Formula	Space group	System	Method	Remark	E$_{f}$ [eV]
CsBiO$_{2}$	C2/c, No. 15	neutral missing Bi atom, 32-atom simulation cell, with respect to the elemental phases	MACE-MPA-0 (machine-learned potential)	-	4.0
La$_{3}$Pt$_{2}$Si$_{4}$	C2/m, No. 12	neutral Si self-interstitial, 27-atom simulation cell, with respect to the elemental phases	PBEsol	-	1.1
Y$_{4}$Sb$_{3}$S	Cmmm, No. 65	neutral missing Sb atom (site 1 of 2), 32-atom simulation cell, with respect to the elemental phases	r2SCAN	-	3.7
SrCo$_{3}$B$_{2}$	P6/mmm, No. 191	neutral missing Co atom, 36-atom simulation cell, with respect to the elemental phases	PBEsol	-	2.2
Zr$_{4}$Mo$_{4}$CN$_{7}$	Pm, No. 6	neutral missing Mo atom (site 3 of 4), 32-atom simulation cell, with respect to the elemental phases	PBEsol	-	2.2
V8Ni	I4/mmm	neutral V vacancy (14-fold site), 27-atom cell, V-rich	r2SCAN	-	2.8
Ti3AuC	Cmcm	neutral Au vacancy, 30-atom cell, from the pure elements	PET-OMat-S (machine-learned potential)	-	2.6
Bi2Sb2Te3	R-3m	neutral Te-on-Sb antisite, 28-atom cell, from the pure elements	HSE06	doubtful: it includes the strain energy of another functional's geometry	1.2